Simulation summary

formula; symmetry; system; method; remark; result
NaLi2Zr3Rh3Sn3; Imm2; at 3 GPa; DFT (PBEsol); -; lowest optical phonon at the zone centre (negative if imaginary) 101.1 cm⁻¹
Be4IrAl; F-43m; -; PET-OMAD-S (machine-learned potential); -; volume 9 Å³ per atom
stannite-type Cu2CdSiTe4; -; -; r2SCAN+D3(BJ); -; volume 27 Å³ per atom
CuSc3N2S2; P-4m2, No. 115; -; LAK; -; formation energy -1.6 eV per atom
ordered Mg0.75Zn0.25O; Pmmm, No. 47; (001) biaxial strain, ε = -1.2%; DFT (PBEsol); -; "lowest optical phonon at the zone centre (negative if imaginary) 153.6 cm⁻¹; mean lattice thermal conductivity at 300 K 21.45 W/(m K); mean lattice thermal conductivity at 300 K with a single isotope of each element 22.28 W/(m K)"
Mo2Rh3Ag3; Amm2, No. 38; -; r2SCAN meta-GGA; -; volume 15 Å³ per atom
BaHfBi2; R-3m, No. 166; (0001) biaxial strain, ε = +1%; r2SCAN+SOC; -; theoretical band gap 0.0 eV
ZrAl3-type Pd3In; I4/mmm, No. 139; (100) biaxial strain, ε = +2%; HSE06 hybrid DFT; -; volume 16 Å³ per atom
CaCoRuGe2; I-4m2, No. 119; -; optB88-vdW; without LO-TO splitting; highest zone-center phonon 304 cm⁻¹
BeHg2ZnTe4; R3m; +2.4% biaxial strain in the (10-10) plane; evGW0@r2SCAN; -; theoretical smallest direct gap 0.534 eV
ZrV3In2C2; P3m1, No. 156; -; DFT (PBEsol); without LO-TO splitting; highest zone-center phonon 681 cm⁻¹
Na2LiTlI4; Cmmm, No. 65; (010) biaxial strain, ε = +1%; DFT-LDA; -; "energy relative to the unstrained cell 0.973 meV/atom; mean in-plane stress, positive in tension 0.482 GPa"